Calculated properties

When BaNd<sub>2</sub>NiO<sub>5</sub> [#71] (element: O, hole: whole) is calculated with r2SCAN+U, with a whole hole, the first inflection of the O K edge in r2SCAN+U is 530.3 eV, the first peak of the O K edge in r2SCAN+U is 534.5 eV, the cross-section at the first peak of the O K edge in r2SCAN+U is 1.192 Mb and the tallest peak of the O K edge in r2SCAN+U is 534.5 eV.